First-principles data

Calculations on CF2 adsorbed on amine-functionalized monoclinic HfO2(001) with bridging NH2 and bridging OH at 3.8 and 3.8 per nm², respectively (coverage 0.95 per nm², intact) with r²SCAN+rVV10 (remark: the surface is metastable, as it has a lower form; at best metastable, as a reacted form is lower in r2SCAN+rVV10; a bond of the surface opens) yield a shortest bond from adsorbate C to surface Hf of 2.29 Å, a shortest bond from adsorbate C to surface N of 1.50 Å and a largest change in C-F bond length on adsorption of 0.084 Å.